DFT results

1. La3BiO4Se3 [Amm2]: r2SCAN wavenumber of the most intense Raman band 204 cm-1, area percentage of the strongest Raman peak 70, differential Raman cross section per unit volume of the strongest line 140000 ×10⁻⁹ per cm per sr, Raman scattering efficiency dS/dΩ summed over all modes 200000 ×10⁻⁹ per cm per sr, mean optical dielectric constant 7.77
2. BaSrW2O8 [I-4m2]: r2SCAN wavenumber of the most intense Raman band 335 cm-1, area percentage of the strongest Raman peak 23, differential Raman cross section per unit volume of the strongest line 88 ×10⁻⁹ per cm per sr, Raman scattering efficiency dS/dΩ summed over all modes 380 ×10⁻⁹ per cm per sr, mean optical dielectric constant 2.91